First-principles data

r2SCAN run on L12 NiPd3 finished: atomic volume = 14.0 Å³ per atom